DFT results

B- and P-doped silica glass with B:P:Si = 3:2:14 (simulated as Si₂₈B₆P₄O₇₅), one Kr atom, at one cell's lowest site, centred 3.09 Å from the nearest atom of the undisturbed glass, closest contact Kr to O 3.23 Å by rev-vdW-DF2 on r²SCAN+rVV10 geometries (remark: not checked against measurements; the glass is a bond-switching model) → E_sol (vs. free gas, < 0 if bound) -0.18 eV